Computed values

Ga4Rh3La2Mg (P-4m2, tetragonal) by r2SCAN → near-Fermi-level density of states (DOS, window half-width ≈ 0.4 eV) 0.682 states/eV per atom
Ti4TaN4 (I4/m) by MS0 → near-Fermi-level density of states (DOS, window half-width ≈ 0.4 eV) 0.386 states/eV per atom
Fe2GeO5 (Cmcm, orthorhombic) by WC → near-Fermi-level density of states (DOS, window half-width ≈ 0.4 eV) 0.495 states/eV per atom, spin polarisation near the Fermi level -10.70 %, largest atomic spin magnetic moment 3.785 Bohr magnetons
Pt2Ge (P31m), Nb substituting for Pt (11-fold site), 1 in 18 by r2SCAN → near-Fermi-level density of states (DOS, window half-width ≈ 0.4 eV) 0.316 states/eV per atom
NbBaP2O8 (C2/m, monoclinic) by r2SCAN → near-Fermi-level density of states (DOS, window half-width ≈ 0.4 eV) 0.432 states/eV per atom
TiZr6C7 (C2/m, monoclinic) by PBEsol → near-Fermi-level density of states (DOS, window half-width ≈ 0.4 eV) 0.167 states/eV per atom
In4CuAg (Cccm, orthorhombic), neutral vacancy on the indium sublattice (site 2 of 2), 36-atom supercell by SOGGA → near-Fermi-level density of states (DOS, window half-width ≈ 0.4 eV) 0.360 states/eV per atom
Hf3Te (I-4, tetragonal) by PBEsol → near-Fermi-level density of states (DOS, window half-width ≈ 0.4 eV) 0.675 states/eV per atom
Al2NiNb (I-4m2, tetragonal), cadmium substituting for aluminum (site 2 of 2), 5.56% Cd-doped by r2SCAN → near-Fermi-level density of states (DOS, window half-width ≈ 0.4 eV) 0.765 states/eV per atom
Mg3Y3AgCuZn (P3), Sn substituting for Zn, 1 in 6 by BEEF-vdW → near-Fermi-level density of states (DOS, window half-width ≈ 0.4 eV) 0.828 states/eV per atom
ordered Ag7Sn0.5Ge0.5 (Amm2, orthorhombic), neutral vacancy on the silver sublattice (site 5 of 7), 32-atom supercell by r2SCAN → near-Fermi-level density of states (DOS, window half-width ≈ 0.4 eV) 0.292 states/eV per atom
YScIr6B (F-43m) by r2SCAN+rVV10 → near-Fermi-level density of states (DOS, window half-width ≈ 0.4 eV) 0.456 states/eV per atom